compound  symmetry  theory  result
Zr3O3N2  Cmcm  r2SCAN meta-GGA  main component Vzz of the EFG tensor at N 0.73 ×10²¹ V/m²; quadrupole asymmetry parameter for nitrogen 0.75; N quadrupolar coupling constant CQ (absolute value) 0.359 MHz; highest NQR transition frequency for N 0.336 MHz
Tb3Rh3Ga8 intermetallic  Immm  r2SCAN meta-GGA  5d-projected local density of states at the Fermi level per eV per terbium atom 0.59; 4d-projected local density of states at the Fermi level per eV per rhodium atom 0.71; 4s-projected local density of states at the Fermi level per eV per gallium atom 0.030; 4p-projected local density of states at the Fermi level per eV per gallium atom 0.34